With r2SCAN ΔSCF on r2SCAN+rVV10 geometries, we obtain for a Si atom (in C2H8NSi; bonded to 2 H and N, and to N of the surface) of reacted SiH3(NMe2) (split into C2H8NSi (on N and Si) and H (on Si)) on pristine (0001) facet of β-phase Si₃N₄ (surface concentration Γ = 0.67 nm⁻²) (remark: its lab check passed, but had no case like this; the surface is metastable, as it has a lower form; other products may be lower) a BE(Si 2p3/2) relative to E_vac of the surface prior to adsorption (single-line experimental calibration) of 107.44 eV, a Si 2p3/2 BE shift from the substrate signal of 0.63 eV, a Si 2p3/2 initial-state shift vs. the substrate line of 0.32 eV and a final-state term of ΔEB(Si 2p3/2) relative to the substrate peak of 0.31 eV.
With HSE06 ΔSCF on r2SCAN+rVV10 geometries, we obtain for a Si atom (in a molecule with no bond to the surface; bonded to 3 O and C) of intact adsorbed Si(nPr)(OMe)3 on SiO₂(101) (α-cristobalite, single SiOH: 4.9 nm⁻²) (surface concentration Γ = 0.61 nm⁻²) (remark: its lab check passed, but had no case like this) a BE(Si 2p3/2) relative to E_vac of the surface prior to adsorption (single-line experimental calibration) of 108.13 eV and a Si 2p3/2 BE shift from the substrate signal of -0.56 eV.
With PBEsol ΔSCF on r2SCAN+rVV10 geometries, we obtain for a Si atom (in C3H9Si; bonded to 3 C, and to O of the surface) of reacted SiMe3Cl (split into C3H9Si (on O) and Cl (on W)) on 0.5 ML O(3-fold hollow)/W(110)-(2×1) (surface concentration Γ = 0.88 nm⁻²) (remark: its lab check passed, but had no case like this; other products may be lower) a Si 2p3/2 binding energy (referenced to the Fermi level, calibrated to one measured line) of 100.96 eV.
Calculations on a Si atom (in SiH2; bonded to 2 H, and to 2 O of the surface) of reacted SiH2Cl2 (split into SiH2 (on O) and 2 × Cl (on Ga)) on pristine (010) facet of β-phase Ga₂O₃ (surface concentration Γ = 0.73 nm⁻²) with PBEsol ΔSCF on r2SCAN+rVV10 geometries (remark: its lab check passed, but had no case like this; the surface is metastable, as it has a lower form; other products may be lower) yield a BE(Si 2p3/2) relative to E_vac of the surface prior to adsorption (single-line experimental calibration) of 107.77 eV.
With PBEsol ΔSCF on r2SCAN+rVV10 geometries, we obtain for a surface Si atom (bonded to 3 Co and Si, and to O of the adsorbate; 0.6 Å above the adsorbate-free surface's top heavy atom) beside intact adsorbed RuO4 on uncovered (111) face of CoSi₂ with a terminal silicon–cobalt–silicon trilayer (surface concentration Γ = 0.91 nm⁻²) (remark: its lab check passed, but had no case like this; partly dissociated, with a bond stretched by over 18%; may be in another magnetic state; at best metastable, as a reacted form is lower; a bond of the surface opens) a Si 2p3/2 binding energy (referenced to the Fermi level, calibrated to one measured line) of 99.31 eV and a Si 2p3/2 BE shift from the substrate signal of -0.26 eV.
With r2SCAN ΔSCF on r2SCAN+rVV10 geometries, we obtain for a Si atom (bonded to 3 H and N) of intact adsorbed SiH3(NMe2) on 0.5 ML O(3-fold hollow)/Mo(110)-(2×1) (surface concentration Γ = 0.89 nm⁻²) (remark: its lab check passed, but had no case like this; at best metastable, as a reacted form is lower) a Si 2p3/2 binding energy (referenced to the Fermi level, calibrated to one measured line) of 100.74 eV.
With r2SCAN ΔSCF on r2SCAN+rVV10 geometries, we obtain for a Si atom (in Cl5Si2; bonded to 2 Cl and Si, and to O of the surface) of the adsorbed product of the step O-H* + Si2Cl6 → O-Si(SiCl3)Cl2* + HCl (SiCl3 = trichlorosilyl) on AlN(101̄0) with one OH on each surface Al atom and one H on each surface N atom (surface concentration Γ = 1.08 nm⁻²) (remark: its lab check passed, but had no case like this; the surface is metastable, as it has a lower form; the product may have lower forms) a BE(Si 2p3/2) relative to E_vac of the surface prior to adsorption (single-line experimental calibration) of 107.44 eV.
With HSE06 ΔSCF on r2SCAN+rVV10 geometries, we obtain for a Si atom (bonded to N and 3 C) of intact adsorbed SiMe3(NMe2) on HfO₂(001) (monoclinic, clean surface) (surface concentration Γ = 0.95 nm⁻²) (remark: its lab check passed, but had no case like this; the surface is metastable, as it has a lower form; a bond of the surface opens) a BE(Si 2p3/2) relative to E_vac of the surface prior to adsorption (single-line experimental calibration) of 106.58 eV.
Calculations on a Si atom (in Cl3Si; bonded to 3 Cl, and to O of the surface) of the adsorbed product of the step Si2Cl6 → SiCl3* + SiCl3* (SiCl3 = trichlorosilyl) on adsorbate-free wurtzite-type ZnO(101̄0) (surface concentration Γ = 0.75 nm⁻²) with HSE06 ΔSCF on r2SCAN+rVV10 geometries (remark: its lab check passed, but had no case like this; the product may have lower forms) yield a BE(Si 2p3/2) relative to E_vac of the surface prior to adsorption (single-line experimental calibration) of 108.77 eV.
Calculations on a surface Si atom (bonded to O and 2 Si, and to I of the adsorbate; 1.6 Å below the adsorbate-free surface's top heavy atom) beside reacted SiH2I2 (split into H2ISi (on Ge) and I (on Si)) on Si₀.₅Ge₀.₅(100) slab with one Si-bound OH and one Ge-bound H per dimer, alternating between the two sides of the row (surface concentration Γ = 0.82 nm⁻²) with r2SCAN ΔSCF on r2SCAN+rVV10 geometries (remark: its lab check passed, but had no case like this; one random arrangement of the alloy; other products may be lower) yield a BE(Si 2p3/2) relative to E_vac of the surface prior to adsorption (single-line experimental calibration) of 105.13 eV, a Si 2p3/2 BE shift from the substrate signal of 1.50 eV, a Si 2p3/2 initial-state shift vs. the substrate line of 0.96 eV and a final-state term of ΔEB(Si 2p3/2) relative to the substrate peak of 0.54 eV.
With HSE06 ΔSCF on r2SCAN+rVV10 geometries, we obtain for a Si atom (in SiH3; bonded to 3 H, and to Si of the surface) of reacted Si2H6 (split into H5NSi (with NH2 from the slab, with no bond to the surface) and SiH3 (on Si)) on NH₂/H-terminated Si(100)-(2×1) (one of each per dimer, all NH₂ on the same side of the dimer row) (surface concentration Γ = 0.85 nm⁻²) (remark: its lab check passed, but had no case like this; other products may be lower) a BE(Si 2p3/2) relative to E_vac of the surface prior to adsorption (single-line experimental calibration) of 104.30 eV and a Si 2p3/2 BE shift from the substrate signal of 0.94 eV.
With HSE06 ΔSCF on r2SCAN+rVV10 geometries, we obtain for a surface Si atom (bonded to 3 C, and to O of the adsorbate; level with the adsorbate-free surface's top heavy atom) beside intact adsorbed acetic acid on 4H-SiC slab with a bare (112̄0) face (surface concentration Γ = 0.93 nm⁻²) (remark: at best metastable, as a reacted form is lower) a BE(Si 2p3/2) relative to E_vac of the surface prior to adsorption (single-line experimental calibration) of 105.55 eV and a Si 2p3/2 BE shift from the substrate signal of -0.01 eV.
Calculations on a surface Si atom (bonded to 4 Ni, and to N of the adsorbate; level with the adsorbate-free surface's top heavy atom) beside intact adsorbed NMe3 on bare NiSi(010), in the setting Pnma, whose b is the shortest axis (coverage 0.89 per nm²) with r2SCAN ΔSCF on r2SCAN+rVV10 geometries (remark: its lab check passed, but had no case like this; the thin slab distorts; the surface is metastable, as it has a lower form) yield a Si 2p3/2 binding energy (referenced to the Fermi level, calibrated to one measured line) of 100.01 eV, a Si 2p3/2 BE shift from the substrate signal of 0.45 eV, a Si 2p3/2 initial-state shift vs. the substrate line of 0.42 eV and a final-state term of ΔEB(Si 2p3/2) relative to the substrate peak of 0.03 eV.
With HSE06 ΔSCF on r2SCAN+rVV10 geometries, we obtain for a Si atom (in C8H21N2Si; bonded to H and 2 N, and to O of the surface) of reacted SiH2(NHtBu)2 (split into C8H21N2Si (on Cu and O) and OH (with O from the slab, with no bond to the surface)) on clean (111) surface of Cu₂O (surface concentration Γ = 0.81 nm⁻²) (remark: its lab check passed, but had no case like this; another termination may be more stable; the surface is metastable, as it has a lower form; includes a rearrangement of the slab; other products may be lower) a BE(Si 2p3/2) relative to E_vac of the surface prior to adsorption (single-line experimental calibration) of 107.09 eV.
Calculations on a Si atom (bonded to 4 O) of intact adsorbed Si(OEt)4 on clean (111) surface of copper (surface concentration Γ = 0.67 nm⁻²) with PBEsol ΔSCF on r2SCAN+rVV10 geometries (remark: its lab check passed, but had no case like this) yield a Si 2p3/2 binding energy (referenced to the Fermi level, calibrated to one measured line) of 102.74 eV.
Calculations on a Si atom (bonded to 3 Cl and Si, and to N of the surface) of intact adsorbed Si2Cl6 on clean (101̄0) surface of GaN (surface concentration Γ = 1.01 nm⁻²) with HSE06 ΔSCF on r2SCAN+rVV10 geometries (remark: its lab check passed, but had no case like this; partly dissociated, with a bond stretched by over 18%; at best metastable, as a reacted form is lower) yield a BE(Si 2p3/2) relative to E_vac of the surface prior to adsorption (single-line experimental calibration) of 107.86 eV.
Calculations on a Si atom (in Br3Si; bonded to 3 Br, and to O of the surface) of reacted SiBr4 (split into Br3Si (on O and Zr) and Br (on Zr)) on ZrO₂(1̄11) (monoclinic, clean surface) (surface concentration Γ = 0.75 nm⁻²) with PBEsol ΔSCF on r2SCAN+rVV10 geometries (remark: its lab check passed, but had no case like this; other products may be lower) yield a BE(Si 2p3/2) relative to E_vac of the surface prior to adsorption (single-line experimental calibration) of 108.31 eV.
Calculations on a Si atom (in Cl3Si; bonded to 3 Cl, and to O of the surface) of reacted SiCl4 (split into Cl3Si (on O) and Cl (with no bond to the surface)) on a-Ta₂O₅ functionalized with OH at 4.7 groups/nm² (surface concentration Γ = 0.79 nm⁻²) with r2SCAN ΔSCF on r2SCAN+rVV10 geometries (remark: its lab check passed, but had no case like this; one small patch, and a learned potential made the glass; the surface is metastable, as it has a lower form; other products may be lower) yield a BE(Si 2p3/2) relative to E_vac of the surface prior to adsorption (single-line experimental calibration) of 107.56 eV.
Calculations on a Si atom (in Cl3Si; bonded to 3 Cl, and to Ti of the surface) of the adsorbed product of the step Si2Cl6 → SiCl3* + SiCl3* (SiCl3 = trichlorosilyl) on bare (110)-oriented surface of rutile-structured TiO₂ (surface concentration Γ = 0.87 nm⁻²) with PBEsol ΔSCF on r2SCAN+rVV10 geometries (remark: its lab check passed, but had no case like this; the product may have lower forms) yield a BE(Si 2p3/2) relative to E_vac of the surface prior to adsorption (single-line experimental calibration) of 106.89 eV.
Calculations on a Si atom (in SiH; bonded to H, and to N and 2 Ta of the surface) of reacted SiH3 (split into SiH (on N and Ta) and 2 × H (on Ta)) on structurally distorted (100)-oriented cubic TaN with a bare surface (surface concentration Γ = 0.65 nm⁻²) with r2SCAN ΔSCF on r2SCAN+rVV10 geometries (remark: its lab check passed, but had no case like this; the thin slab distorts; the surface is metastable, as it has a lower form; the slab is probably too thin, so it may be 0.4 eV off; other products may be lower) yield a Si 2p3/2 binding energy (referenced to the Fermi level, calibrated to one measured line) of 99.65 eV.
With r2SCAN ΔSCF on r2SCAN+rVV10 geometries, we obtain for a surface Si atom (bonded to Si and 4 Ti, and to Mo of the adsorbate; 0.1 Å below the adsorbate-free surface's top heavy atom) beside intact adsorbed MoOCl4 on bare C54-TiSi2(001) (coverage 0.64 per nm²) (remark: its lab check passed, but had no case like this; the thin slab distorts; the surface is metastable, as it has a lower form; partly dissociated, with a bond stretched by over 18%; at best metastable, as a reacted form is lower) a Si 2p3/2 binding energy (referenced to the Fermi level, calibrated to one measured line) of 99.13 eV, a Si 2p3/2 BE shift from the substrate signal of 0.15 eV, a Si 2p3/2 initial-state shift vs. the substrate line of 0.16 eV and a final-state term of ΔEB(Si 2p3/2) relative to the substrate peak of -0.01 eV.
With PBEsol ΔSCF on r2SCAN+rVV10 geometries, we obtain for a Si atom (in Cl3Si; bonded to 3 Cl, and to Ge of the surface) of the adsorbed product of the step SiCl3* → SiCl2* + Cl* (earlier: Si2Cl6 dissociates at its bond to SiCl3; SiCl3 = trichlorosilyl) on bare Ge(100) slab with p(2×2) dimer buckling (surface concentration Γ = 0.78 nm⁻²) (remark: its lab check passed, but had no case like this; the product may have lower forms) a BE(Si 2p3/2) relative to E_vac of the surface prior to adsorption (single-line experimental calibration) of 106.83 eV.